- MgAg2Al2 [C2/m]: r2SCAN near-Fermi-level density of states (DOS, window half-width ≈ 0.2 eV) 0.250 states/eV per atom
- Hf₂ZnN [P6₃/mmc, no. 194]: vdW-DF-cx near-Fermi-level density of states (DOS, window half-width ≈ 0.2 eV) 0.395 states/eV per atom
- Ca2HfZrSbP3 [Pm], -1% biaxial strain in the (001) plane: PBEsol near-Fermi-level density of states (DOS, window half-width ≈ 0.2 eV) 0.204 states/eV per atom, strain energy 1.780 meV/atom, average of the two in-plane principal stresses (tension taken as positive) -1.279 GPa
- CaLaCuGa [F4̄3m, no. 216]: LDA near-Fermi-level density of states (DOS, window half-width ≈ 0.2 eV) 0.654 states/eV per atom, average vF 4.573 10⁵ m/s
- SrCaRhGa [R3m, no. 160]: MS-B86bl near-Fermi-level density of states (DOS, window half-width ≈ 0.2 eV) 0.690 states/eV per atom, average vF 4.592 10⁵ m/s
- GdCo₂Ge₂ [I4/mmm, no. 139]: HSE06 (remark: not the ground state; doubtful: the cell isn't fully relaxed) near-Fermi-level density of states (DOS, window half-width ≈ 0.2 eV) 0.253 states/eV per atom, degree of spin polarisation around EF -0.80 %, largest on-site spin moment 7.046 μ_B
- Zr2TiAu [P42/mmc]: HSE06 near-Fermi-level density of states (DOS, window half-width ≈ 0.2 eV) 0.604 states/eV per atom
- ordered Hf₂In₀.₅Ga₀.₅ [C2/m, no. 12]: optB88-vdW near-Fermi-level density of states (DOS, window half-width ≈ 0.2 eV) 0.598 states/eV per atom
- ScNbMoGa [P4mm, no. 99], (110)-plane biaxial strain: +1%, cell clamped out of plane: r2SCAN-L near-Fermi-level density of states (DOS, window half-width ≈ 0.2 eV) 0.712 states/eV per atom, average vF 3.101 10⁵ m/s, strain energy 2.850 meV/atom, average of the two in-plane principal stresses (tension taken as positive) 2.628 GPa
- MgYCu2Si2 [P-3m1], on the lattice of MgYPt2Si2: vdW-DF-C09 near-Fermi-level density of states (DOS, window half-width ≈ 0.2 eV) 0.358 states/eV per atom
- BiAuOSe [Cmme, no. 67]: PBEsol near-Fermi-level density of states (DOS, window half-width ≈ 0.2 eV) 0.033 states/eV per atom, Voigt–Reuss–Hill shear modulus 29.50 GPa, Young's modulus (Voigt–Reuss–Hill average) 79.51 GPa, polycrystalline Poisson's ratio ν (Hill average) 0.348, aggregate compressional wave velocity VP 3.408 km/s, polycrystalline transverse sound velocity 1.647 km/s
- Y₄Si₂N [I4/mmm, no. 139]: r2SCAN near-Fermi-level density of states (DOS, window half-width ≈ 0.2 eV) 0.699 states/eV per atom
- CaAg₄P₂ [Cmmm, no. 65], biaxially strained by +0.8% in the (001) plane: PBEsol near-Fermi-level density of states (DOS, window half-width ≈ 0.2 eV) 0.250 states/eV per atom, strain energy 0.979 meV/atom, average of the two in-plane principal stresses (tension taken as positive) 1.105 GPa
- BaCu₂ [P6/mmm, no. 191]: LDA near-Fermi-level density of states (DOS, window half-width ≈ 0.2 eV) 0.414 states/eV per atom, average vF 5.407 10⁵ m/s
- ordered Ge₀.₆₂₅Sn₀.₃₇₅ [P4̄m2, no. 115]: PBEsol near-Fermi-level density of states (DOS, window half-width ≈ 0.2 eV) 0.118 states/eV per atom
- Y₂In [P6₃/mmc, no. 194], uniaxial strain ∥ [11̄00]: +2.4%, transverse dimensions constant: LDA near-Fermi-level density of states (DOS, window half-width ≈ 0.2 eV) 1.410 states/eV per atom